SevenNet-l3i5 (machine-learned potential) predicts that V2NiSi in P4/mmm, #123 has a softest optical mode frequency at q = 0 (negative if unstable) of 184.6 cm⁻¹.